Simulation summary

monoclinic Sc₂Sb₂Se₃Te₃ in Cm
functional: vdW-DF3-opt1
mean electron effective mass: 0.35 electron masses

trigonal RbLiSnBr₆ in P312
functional: DFT (r2SCAN)
mean electron effective mass: 0.85 electron masses

monoclinic Bi₄Se₄I₃Cl in Pm
functional: WC
mean electron effective mass: 0.35 electron masses

Cs2KRbIn4O4 in P1
functional: DFT (LDA)
mean electron effective mass: 0.39 electron masses

triclinic Zn₂Cd₃HgS₄Se₂ in P1
functional: DFT (r2SCAN)
mean electron effective mass: 0.12 electron masses

monoclinic Pb₄SnSTe₄ in Cm
functional: vdW-DF3-opt2
remark: doubtful
mean electron effective mass: 0.12 electron masses

orthorhombic Ba₂MgAsSb in Cmc2₁
functional: BLYP
mean electron effective mass: 0.37 electron masses

monoclinic BiSb₃S₃Te₃ in Pm
functional: r²SCAN+D3(BJ)
remark: doubtful: the gap is so narrow that the bands may be inverted
mean electron effective mass: 0.21 electron masses